DFT results

ωB97M-V/SMD//B3LYP-D4 with no outer waters predicts that the ligand-exchange equilibrium [WF₄(OH)(H₂O)] + HF ⇌ [WF₅(H₂O)] + H₂O in water (remark: not checked against measurements, and ωB97M-V/SMD's mean absolute error on binding constants is 8.1 log units) has a log K value for the reaction at 25 °C of 1.6 and a standard Gibbs free energy of reaction at 25 °C of -9.4 kJ mol⁻¹.

r²SCAN-D4/SMD//B3LYP-D4 with 12 explicit outer waters gives [TiF₅(OH)]2- + HF = [TiF₆]2- + H₂O (aqueous) (remark: not checked against measurements, and ωB97M-V/SMD's mean absolute error on binding constants is 1.8 log units) a log K value for the reaction at 25 °C of 4.9.

DLPNO-CCSD(T)/CBS//B3LYP-D4 plus ωB97M-V/SMD solvation with no outer waters and a literature proton hydration energy predicts that the reaction [Hf(OH)₄(H₂O)₂] + CH₃O₃S⁻ + H⁺ ⇌ [Hf(CH₃O₃S)(OH)₃(H₂O)₂] + H₂O in aqueous solution (ligand, in any protonation state: methanesulfonate) (remark: not checked against measurements, and ωB97M-V/SMD's mean absolute error on binding constants is 8.1 log units) has a log K value for the reaction at 25 °C of 7.1.

ωB97M-V/SMD//B3LYP-D4 with no outer waters gives the aqueous equilibrium [RuO2F2(H2O)] + HF ⇌ [RuOF3(OH)(H2O)] (remark: not checked against measurements, and ωB97M-V/SMD's mean absolute error on binding constants is 8.1 log units) a log K value for the reaction at 25 °C of -6.0 and a standard Gibbs free energy of reaction at 25 °C of 34.1 kJ mol⁻¹.